Calculated properties

## silver titanium fluoride (Ag$_3$TiF$_7$) (R3m, rhombohedral), [11-20] axis strained by +2%, remaining dimensions unchanged
DFT-r2SCAN results
static relative permittivity: 10